Task: estimate the r²SCAN result for Ti6GaC4 (Cmcm).
Answer: formation energy from the elements -0.90 eV atom⁻¹

Q: What does r²SCAN give for Na3TbEr2O6 (sodium terbium erbium oxide) (No. 12)?
A: The formation energy from the elements is -3.09 eV atom⁻¹.

Task: estimate the r2SCAN+rVV10 result for C10H14Cu2N4O8 (No. 2).
Answer: formation energy from the elements -0.47 eV atom⁻¹

Q: What does r²SCAN give for Ba2UO3N (No. 71)?
A: The formation energy from the elements is -2.85 eV atom⁻¹.